Relaxed structures from a DFT study of Ti(cyclo[CCHCHCHCH]) adsorbed on Al-terminated γ-TiAl(110) precovered with 15.3 Al per nm²

They can include metastable forms and reference structures, such as a clean host or a free molecule. Learned potentials proposed many of the starting structures, and made any amorphous part.

A slab (Al69C5H4Ti37), relaxed in rev-vdW-DF2 with the first 48 atoms held:
115
Lattice="12.1905 0 0 -4.0635 11.2331 0 0 0 27.5" pbc="T T F"
Al 0 1.404 6
Al 4.064 1.404 6
Al 8.127 1.404 6
Al 0 4.212 6
Al 4.064 4.212 6
Al 8.127 4.212 6
Al 0 7.021 6
Al 4.064 7.021 6
Al 8.127 7.021 6
Al 0 9.829 6
Al 4.064 9.829 6
Al 8.127 9.829 6
Ti 2.032 0 7.404
Ti 6.095 0 7.404
Ti 10.159 0 7.404
Ti 2.032 2.808 7.404
Ti 6.095 2.808 7.404
Ti 10.159 2.808 7.404
Ti -2.032 5.617 7.404
Ti 2.032 5.617 7.404
Ti 6.095 5.617 7.404
Ti -2.032 8.425 7.404
Ti 2.032 8.425 7.404
Ti 6.095 8.425 7.404
Al 0 1.404 8.808
Al 4.064 1.404 8.808
Al 8.127 1.404 8.808
Al 0 4.212 8.808
Al 4.064 4.212 8.808
Al 8.127 4.212 8.808
Al 0 7.021 8.808
Al 4.064 7.021 8.808
Al 8.127 7.021 8.808
Al 0 9.829 8.808
Al 4.064 9.829 8.808
Al 8.127 9.829 8.808
Ti 2.032 0 10.212
Ti 6.095 0 10.212
Ti 10.159 0 10.212
Ti 2.032 2.808 10.212
Ti 6.095 2.808 10.212
Ti 10.159 2.808 10.212
Ti -2.032 5.617 10.212
Ti 2.032 5.617 10.212
Ti 6.095 5.617 10.212
Ti -2.032 8.425 10.212
Ti 2.032 8.425 10.212
Ti 6.095 8.425 10.212
Al 0.004 1.409 11.612
Al 4.064 1.404 11.609
Al 8.116 1.402 11.613
Al 0 4.213 11.625
Al 4.059 4.217 11.615
Al 8.129 4.206 11.626
Al 0.004 7.021 11.629
Al 4.065 7.021 11.627
Al 8.132 7.021 11.626
Al 0.005 9.818 11.624
Al 4.062 9.823 11.622
Al 8.131 9.828 11.606
Ti 2.042 0.009 12.972
Ti 10.155 0.01 12.955
Ti 2.025 2.806 13.004
Ti 6.076 2.808 12.992
Ti 10.15 2.79 13.017
Ti 2.028 5.618 13.021
Ti 6.11 5.612 13.001
Ti 10.153 5.605 13.01
Ti -2.051 8.42 13.038
Ti 2.053 8.422 13.044
Ti 6.11 8.417 13.021
Ti 2.018 11.217 13.012
Al 8.054 1.418 14.344
Al 8.127 9.845 14.347
Al 0 1.43 14.416
Al 4.093 1.433 14.378
Al -0.006 4.227 14.415
Al 4.076 4.232 14.392
Al 8.098 4.208 14.44
Al 0.002 7.026 14.405
Al 4.076 7.02 14.43
Al 8.132 7.02 14.443
Al 0.014 9.819 14.431
Al 4.085 9.839 14.438
Al 2.143 0.102 15.7
Al 10.078 0.146 15.659
Al 10.087 2.885 15.805
Al 2.06 2.954 15.751
Al 6.086 5.612 15.836
Al -2.027 5.744 15.836
Al 6.085 0.02 15.871
Al 6.038 2.845 15.85
Al 1.99 5.676 15.896
Al 2.045 8.425 15.924
Al 6.161 8.38 15.874
Al -2.125 8.51 15.918
Al 8.129 10.405 17.09
Al -0.107 4.033 17.343
Al 4.075 4.271 17.302
Al -0.051 6.975 17.328
Al 4.101 7.018 17.33
Al -0.01 9.804 17.327
Al 4.184 9.774 17.318
Al 3.991 1.428 17.363
Ti 10.837 1.327 17.956
Al 1.347 1.519 18
H 7.821 1.807 18.181
C 4.906 11.152 18.591
C 8.614 1.304 18.734
C 6.004 10.949 19.5
C 9.45 1.92 19.706
H 6.495 9.995 19.69
H 9.402 2.959 20.026
C 10.36 0.934 20.181
H 11.126 1.077 20.94

A slab (Al69C5H4Ti37), relaxed in rev-vdW-DF2 with the first 48 atoms held:
115
Lattice="12.1905 0 0 -4.0635 11.2331 0 0 0 27.5" pbc="T T F"
Al 0 1.404 6
Al 4.064 1.404 6
Al 8.127 1.404 6
Al 0 4.212 6
Al 4.064 4.212 6
Al 8.127 4.212 6
Al 0 7.021 6
Al 4.064 7.021 6
Al 8.127 7.021 6
Al 0 9.829 6
Al 4.064 9.829 6
Al 8.127 9.829 6
Ti 2.032 0 7.404
Ti 6.095 0 7.404
Ti 10.159 0 7.404
Ti 2.032 2.808 7.404
Ti 6.095 2.808 7.404
Ti 10.159 2.808 7.404
Ti -2.032 5.617 7.404
Ti 2.032 5.617 7.404
Ti 6.095 5.617 7.404
Ti -2.032 8.425 7.404
Ti 2.032 8.425 7.404
Ti 6.095 8.425 7.404
Al 0 1.404 8.808
Al 4.064 1.404 8.808
Al 8.127 1.404 8.808
Al 0 4.212 8.808
Al 4.064 4.212 8.808
Al 8.127 4.212 8.808
Al 0 7.021 8.808
Al 4.064 7.021 8.808
Al 8.127 7.021 8.808
Al 0 9.829 8.808
Al 4.064 9.829 8.808
Al 8.127 9.829 8.808
Ti 2.032 0 10.212
Ti 6.095 0 10.212
Ti 10.159 0 10.212
Ti 2.032 2.808 10.212
Ti 6.095 2.808 10.212
Ti 10.159 2.808 10.212
Ti -2.032 5.617 10.212
Ti 2.032 5.617 10.212
Ti 6.095 5.617 10.212
Ti -2.032 8.425 10.212
Ti 2.032 8.425 10.212
Ti 6.095 8.425 10.212
Al -0.008 1.418 11.601
Al 4.092 1.395 11.625
Al 8.113 1.393 11.635
Al -0.006 4.218 11.612
Al 4.077 4.212 11.624
Al 8.123 4.208 11.634
Al -0.001 7.028 11.624
Al 4.057 7.008 11.623
Al 8.131 7.015 11.617
Al 0.019 9.84 11.617
Al 4.05 9.832 11.627
Al 8.12 9.822 11.598
Ti 2.005 0.007 12.924
Ti 2.04 2.815 12.964
Ti 10.141 2.8 13.019
Ti -2.03 5.617 12.995
Ti 2.013 5.615 13.02
Ti -2.04 8.444 13.003
Ti 2.029 8.428 13.019
Ti 6.089 8.396 12.962
Ti 6.1 11.228 12.964
Ti 6.12 2.806 13.081
Ti 6.111 5.609 13.06
Ti 2.064 11.219 13.153
Al -0.067 9.804 14.326
Al 8.07 9.836 14.333
Al -0.007 1.44 14.354
Al 4.025 1.419 14.352
Al 8.201 1.396 14.445
Al -0.035 4.247 14.392
Al 4.035 4.205 14.391
Al 4.009 6.996 14.39
Al 8.203 7.016 14.389
Al -0.025 7.056 14.419
Al 4.174 9.765 14.397
Al 8.194 4.191 14.476
Al 1.994 0.094 15.578
Al 1.984 3.05 15.694
Al 6.14 8.018 15.683
Al 10.226 0.019 15.782
Al -2.027 5.651 15.849
Al 2.042 8.764 15.815
Al 10.252 2.86 15.865
Al 6.088 5.117 15.855
Al 2.009 5.851 15.905
Al -2.142 8.505 15.859
Al 6.03 2.262 15.95
Al 0.642 11.074 16.652
Al 3.391 11.14 16.672
Al 4 4.137 17.293
Al 0.011 4.189 17.324
Al -0.126 6.95 17.33
Al 4.192 6.873 17.279
Al 0.324 1.361 17.38
Al 7.837 9.832 17.358
Al 5.139 9.38 17.838
Al 3.094 1.681 17.87
Ti -1.704 10.267 18.021
C -0.643 8.264 18.735
H 1.131 9.606 19.068
H -2.752 7.618 19.178
C -1.944 8.328 19.345
C 0.079 9.392 19.258
C -2.009 9.451 20.213
C -0.756 10.116 20.161
H -0.47 10.994 20.736
H -2.872 9.754 20.802

A slab (Al69C5H4Ti37), relaxed in rev-vdW-DF2 with the first 48 atoms held:
115
Lattice="12.1905 0 0 -4.0635 11.2331 0 0 0 27.5" pbc="T T F"
Al 0 1.404 6
Al 4.064 1.404 6
Al 8.127 1.404 6
Al 0 4.212 6
Al 4.064 4.212 6
Al 8.127 4.212 6
Al 0 7.021 6
Al 4.064 7.021 6
Al 8.127 7.021 6
Al 0 9.829 6
Al 4.064 9.829 6
Al 8.127 9.829 6
Ti 2.032 0 7.404
Ti 6.095 0 7.404
Ti 10.159 0 7.404
Ti 2.032 2.808 7.404
Ti 6.095 2.808 7.404
Ti 10.159 2.808 7.404
Ti -2.032 5.617 7.404
Ti 2.032 5.617 7.404
Ti 6.095 5.617 7.404
Ti -2.032 8.425 7.404
Ti 2.032 8.425 7.404
Ti 6.095 8.425 7.404
Al 0 1.404 8.808
Al 4.064 1.404 8.808
Al 8.127 1.404 8.808
Al 0 4.212 8.808
Al 4.064 4.212 8.808
Al 8.127 4.212 8.808
Al 0 7.021 8.808
Al 4.064 7.021 8.808
Al 8.127 7.021 8.808
Al 0 9.829 8.808
Al 4.064 9.829 8.808
Al 8.127 9.829 8.808
Ti 2.032 0 10.212
Ti 6.095 0 10.212
Ti 10.159 0 10.212
Ti 2.032 2.808 10.212
Ti 6.095 2.808 10.212
Ti 10.159 2.808 10.212
Ti -2.032 5.617 10.212
Ti 2.032 5.617 10.212
Ti 6.095 5.617 10.212
Ti -2.032 8.425 10.212
Ti 2.032 8.425 10.212
Ti 6.095 8.425 10.212
Al -0.004 1.414 11.614
Al 4.077 1.407 11.624
Al 8.124 1.404 11.628
Al 0.002 4.211 11.617
Al 4.067 4.211 11.623
Al 8.125 4.212 11.616
Al -0.005 7.019 11.608
Al 4.06 7.014 11.616
Al 8.128 7.025 11.615
Al 0.008 9.833 11.615
Al 4.06 9.828 11.613
Al 8.123 9.837 11.609
Ti 2.04 0.013 12.98
Ti 6.127 0.001 13.039
Ti 10.132 0.015 13.008
Ti 2.042 2.809 13.002
Ti 6.121 2.813 13.031
Ti 10.138 2.822 13.018
Ti 2.027 5.61 13.021
Ti 6.091 5.621 13.003
Ti 10.159 5.612 12.978
Ti -2.031 8.444 12.993
Ti 2.014 8.413 12.972
Ti 6.091 8.42 12.983
Al 0.005 1.389 14.382
Al 4.054 1.37 14.4
Al 0.007 4.19 14.418
Al 4.045 4.178 14.422
Al 8.157 4.193 14.437
Al -0.065 6.973 14.382
Al 4.056 6.982 14.393
Al 8.177 7 14.394
Al -0.004 9.806 14.414
Al 4.065 9.784 14.394
Al 8.12 9.844 14.354
Al 8.14 1.373 14.488
Al 1.874 8.222 15.741
Al 6.116 5.348 15.764
Al 6.219 8.192 15.766
Al -2.038 11.139 15.802
Al 6.084 11.093 15.844
Al 6.047 2.571 15.851
Al 10.216 2.645 15.851
Al 2.035 2.7 15.86
Al 2.017 5.476 15.872
Al 10.165 5.479 15.861
Al -2.084 8.299 15.871
Al 2.055 11.068 15.929
Al 4 9.055 17.151
Al 8.136 9.686 17.201
Al 0.017 1.251 17.301
Al 4.041 1.302 17.313
Al 0.009 4.088 17.335
Al 4.069 4.1 17.305
Ti 8.061 6.835 17.334
Al -0.043 6.914 17.339
Al -0.058 9.742 17.325
Al 4.941 6.635 17.918
H 7.11 4.373 18.722
C 7.429 5.379 18.992
C 6.576 6.542 19.035
C 8.755 5.753 19.331
H 9.622 5.095 19.375
C 7.426 7.623 19.449
C 8.757 7.145 19.607
H 7.093 8.639 19.655
H -2.565 7.736 19.894

A slab (Al69C5H4Ti37), relaxed in rev-vdW-DF2 with the first 48 atoms held:
115
Lattice="12.1905 0 0 -4.0635 11.2331 0 0 0 27.5" pbc="T T F"
Al 0 1.404 6
Al 4.064 1.404 6
Al 8.127 1.404 6
Al 0 4.212 6
Al 4.064 4.212 6
Al 8.127 4.212 6
Al 0 7.021 6
Al 4.064 7.021 6
Al 8.127 7.021 6
Al 0 9.829 6
Al 4.064 9.829 6
Al 8.127 9.829 6
Ti 2.032 0 7.404
Ti 6.095 0 7.404
Ti 10.159 0 7.404
Ti 2.032 2.808 7.404
Ti 6.095 2.808 7.404
Ti 10.159 2.808 7.404
Ti -2.032 5.617 7.404
Ti 2.032 5.617 7.404
Ti 6.095 5.617 7.404
Ti -2.032 8.425 7.404
Ti 2.032 8.425 7.404
Ti 6.095 8.425 7.404
Al 0 1.404 8.808
Al 4.064 1.404 8.808
Al 8.127 1.404 8.808
Al 0 4.212 8.808
Al 4.064 4.212 8.808
Al 8.127 4.212 8.808
Al 0 7.021 8.808
Al 4.064 7.021 8.808
Al 8.127 7.021 8.808
Al 0 9.829 8.808
Al 4.064 9.829 8.808
Al 8.127 9.829 8.808
Ti 2.032 0 10.212
Ti 6.095 0 10.212
Ti 10.159 0 10.212
Ti 2.032 2.808 10.212
Ti 6.095 2.808 10.212
Ti 10.159 2.808 10.212
Ti -2.032 5.617 10.212
Ti 2.032 5.617 10.212
Ti 6.095 5.617 10.212
Ti -2.032 8.425 10.212
Ti 2.032 8.425 10.212
Ti 6.095 8.425 10.212
Al -0.014 1.391 11.628
Al 4.068 1.409 11.607
Al 8.13 1.392 11.644
Al -0.007 4.208 11.614
Al 4.071 4.219 11.613
Al 8.121 4.196 11.633
Al -0.007 7.011 11.603
Al 4.078 7.025 11.594
Al 8.122 7.025 11.619
Al 0.001 9.821 11.607
Al 4.075 9.848 11.625
Al 8.123 9.85 11.614
Ti 2.038 8.421 12.948
Ti 2.065 0 12.998
Ti 6.06 -0.001 13.004
Ti 2.038 2.798 12.969
Ti 2.047 5.618 12.986
Ti 6.107 5.626 13.002
Ti 10.121 5.6 13.001
Ti -2.04 8.407 12.973
Ti 6.124 8.459 12.995
Ti 6.073 2.821 13.055
Ti 10.149 2.795 13.053
Ti 10.17 0.005 13.181
Al 0.039 4.218 14.349
Al -0.02 6.992 14.308
Al 4.072 7.012 14.259
Al 0.084 1.424 14.39
Al 4.046 1.409 14.421
Al 8.038 1.424 14.406
Al 4.042 4.244 14.382
Al 8.101 7.032 14.422
Al -0.007 9.787 14.4
Al 3.99 9.817 14.392
Al 8.264 9.828 14.354
Al 8.082 4.199 14.453
Al 2.085 2.834 15.721
Al 1.983 8.401 15.653
Al 6.202 9.048 15.739
Al 6.003 0.094 15.828
Al 10.154 5.279 15.773
Al 2.028 5.657 15.807
Al 6.029 5.734 15.805
Al -1.994 8.238 15.765
Al 10.156 2.345 15.854
Al 6.01 2.92 15.913
Al -1.958 11.145 15.855
Al 8.816 0.103 16.698
Al 7.502 11.223 16.689
Al 4.423 7.572 16.942
Al -0.057 3.939 17.134
Al -0.276 6.803 17.229
Al 3.99 4.138 17.345
Al 3.85 1.339 17.426
Al 0.241 9.642 17.407
Al 1.094 1.583 17.939
Al 2.996 9.788 17.889
Ti 2.179 7.207 18.184
C 3.451 5.301 18.883
H 5.15 6.754 19.198
C 4.095 6.509 19.348
H 1.441 4.487 19.455
C 2.186 5.274 19.554
C 3.237 7.182 20.277
C 2.05 6.416 20.395
H 3.474 8.091 20.824
H 1.196 6.646 21.028

A slab (Al69C5H4Ti37), relaxed in rev-vdW-DF2 with the first 48 atoms held:
115
Lattice="12.1905 0 0 -4.0635 11.2331 0 0 0 27.5" pbc="T T F"
Al 0 1.404 6
Al 4.064 1.404 6
Al 8.127 1.404 6
Al 0 4.212 6
Al 4.064 4.212 6
Al 8.127 4.212 6
Al 0 7.021 6
Al 4.064 7.021 6
Al 8.127 7.021 6
Al 0 9.829 6
Al 4.064 9.829 6
Al 8.127 9.829 6
Ti 2.032 0 7.404
Ti 6.095 0 7.404
Ti 10.159 0 7.404
Ti 2.032 2.808 7.404
Ti 6.095 2.808 7.404
Ti 10.159 2.808 7.404
Ti -2.032 5.617 7.404
Ti 2.032 5.617 7.404
Ti 6.095 5.617 7.404
Ti -2.032 8.425 7.404
Ti 2.032 8.425 7.404
Ti 6.095 8.425 7.404
Al 0 1.404 8.808
Al 4.064 1.404 8.808
Al 8.127 1.404 8.808
Al 0 4.212 8.808
Al 4.064 4.212 8.808
Al 8.127 4.212 8.808
Al 0 7.021 8.808
Al 4.064 7.021 8.808
Al 8.127 7.021 8.808
Al 0 9.829 8.808
Al 4.064 9.829 8.808
Al 8.127 9.829 8.808
Ti 2.032 0 10.212
Ti 6.095 0 10.212
Ti 10.159 0 10.212
Ti 2.032 2.808 10.212
Ti 6.095 2.808 10.212
Ti 10.159 2.808 10.212
Ti -2.032 5.617 10.212
Ti 2.032 5.617 10.212
Ti 6.095 5.617 10.212
Ti -2.032 8.425 10.212
Ti 2.032 8.425 10.212
Ti 6.095 8.425 10.212
Al -0.009 1.406 11.628
Al 4.075 1.4 11.63
Al 8.127 1.402 11.631
Al -0.004 4.211 11.614
Al 4.07 4.203 11.611
Al 8.126 4.216 11.614
Al -0.004 7.024 11.61
Al 4.065 7.015 11.605
Al 8.127 7.031 11.612
Al 0.002 9.836 11.63
Al 4.068 9.824 11.622
Al 8.12 9.845 11.616
Ti 2.021 0.015 13.014
Ti 2.05 2.808 13.011
Ti 6.114 2.811 13.021
Ti 10.131 2.828 13.021
Ti 2.036 5.606 12.974
Ti 6.109 5.619 12.985
Ti 10.141 5.635 12.987
Ti -2.056 8.448 13.022
Ti 2.03 8.408 12.989
Ti 6.116 8.415 13.001
Ti 2.073 11.227 13.043
Ti 10.129 0.01 13.055
Al -0.027 1.434 14.375
Al 4.086 1.404 14.396
Al 0.008 4.213 14.374
Al 4.067 4.194 14.376
Al 8.123 4.214 14.44
Al 0.001 6.994 14.366
Al 4.06 6.985 14.354
Al 8.121 6.998 14.401
Al 0.027 9.817 14.418
Al 4.074 9.774 14.405
Al 8.078 9.83 14.373
Al 8.119 1.405 14.478
Al -2.069 11.162 15.732
Al 10.181 2.807 15.839
Al 2.035 5.548 15.791
Al 6.079 5.515 15.814
Al 10.171 5.527 15.817
Al -2.064 8.259 15.825
Al 2 8.34 15.811
Al 6.121 8.274 15.816
Al 10.101 0.006 15.926
Al 2.073 2.747 15.898
Al 6.065 2.764 15.852
Al 2.059 11.19 15.909
Al -0.058 1.493 17.21
Al 4.072 9.59 17.249
Al 8.056 9.779 17.218
Al 4.072 4.219 17.281
Al 0 4.261 17.272
Al 4.077 6.914 17.299
Al 0.012 6.992 17.274
Al -0.122 9.791 17.324
Al 4.205 1.428 17.375
Ti 1.98 0.216 18.403
C -3.575 9.902 19.106
H -1.8 8.525 19.255
C -2.286 9.448 19.561
H 11.475 0.436 19.847
C -3.848 11.106 19.864
C -1.77 10.37 20.517
C 1.328 0.156 20.701
H -0.809 10.301 21.023
H 1.431 1.014 21.363

A slab (Al69Ti36), relaxed in rev-vdW-DF2 with the first 48 atoms held:
105
Lattice="12.1905 0 0 -4.0635 11.2331 0 0 0 27.5" pbc="T T F"
Al 0 1.404 6
Al 4.064 1.404 6
Al 8.127 1.404 6
Al 0 4.212 6
Al 4.064 4.212 6
Al 8.127 4.212 6
Al 0 7.021 6
Al 4.064 7.021 6
Al 8.127 7.021 6
Al 0 9.829 6
Al 4.064 9.829 6
Al 8.127 9.829 6
Ti 2.032 0 7.404
Ti 6.095 0 7.404
Ti 10.159 0 7.404
Ti 2.032 2.808 7.404
Ti 6.095 2.808 7.404
Ti 10.159 2.808 7.404
Ti -2.032 5.617 7.404
Ti 2.032 5.617 7.404
Ti 6.095 5.617 7.404
Ti -2.032 8.425 7.404
Ti 2.032 8.425 7.404
Ti 6.095 8.425 7.404
Al 0 1.404 8.808
Al 4.064 1.404 8.808
Al 8.127 1.404 8.808
Al 0 4.212 8.808
Al 4.064 4.212 8.808
Al 8.127 4.212 8.808
Al 0 7.021 8.808
Al 4.064 7.021 8.808
Al 8.127 7.021 8.808
Al 0 9.829 8.808
Al 4.064 9.829 8.808
Al 8.127 9.829 8.808
Ti 2.032 0 10.212
Ti 6.095 0 10.212
Ti 10.159 0 10.212
Ti 2.032 2.808 10.212
Ti 6.095 2.808 10.212
Ti 10.159 2.808 10.212
Ti -2.032 5.617 10.212
Ti 2.032 5.617 10.212
Ti 6.095 5.617 10.212
Ti -2.032 8.425 10.212
Ti 2.032 8.425 10.212
Ti 6.095 8.425 10.212
Al -0.003 1.412 11.598
Al 4.085 1.392 11.63
Al 8.113 1.392 11.637
Al -0.004 4.215 11.596
Al 4.079 4.209 11.612
Al 8.121 4.2 11.628
Al -0.005 7.033 11.616
Al 4.064 7.024 11.613
Al 8.13 7.021 11.616
Al 0.005 9.844 11.638
Al 4.046 9.839 11.631
Al 8.13 9.827 11.607
Ti 2.043 2.816 12.949
Ti 2 0.016 12.983
Ti 10.175 0.003 12.964
Ti 10.155 2.812 13.02
Ti 2.031 5.625 12.951
Ti 6.115 5.607 13.021
Ti 10.147 5.613 12.971
Ti -2.044 8.44 13.03
Ti 2.018 8.439 13.032
Ti 6.103 8.412 12.968
Ti 6.105 2.796 13.074
Ti 6.101 0.003 13.159
Al 0.009 4.226 14.339
Al 0.008 1.416 14.365
Al 3.992 1.416 14.41
Al 8.199 1.393 14.431
Al 4.027 4.208 14.361
Al -0.015 7.013 14.363
Al 4.035 7.008 14.356
Al 8.186 6.996 14.393
Al -0.082 9.791 14.414
Al 4.138 9.766 14.383
Al 8.11 9.828 14.378
Al 8.161 4.172 14.462
Al 1.99 2.93 15.689
Al 6.144 8.087 15.681
Al 1.969 -0.001 15.787
Al 6.078 5.191 15.819
Al 10.171 5.509 15.791
Al 2.054 5.767 15.769
Al 6.141 11.16 15.753
Al 6.05 2.308 15.933
Al 10.255 2.763 15.862
Al 2.034 8.715 15.886
Al -2.135 8.349 15.967
Al 0.686 11.069 16.702
Al 3.449 11.135 16.699
Al 3.989 4.174 17.245
Al -0.052 6.922 17.199
Al 4.181 6.913 17.246
Al 0.033 4.223 17.274
Al 7.955 9.915 17.333
Al 0.226 1.461 17.371
Al 3.145 1.651 17.796
Al 5.257 9.394 17.879
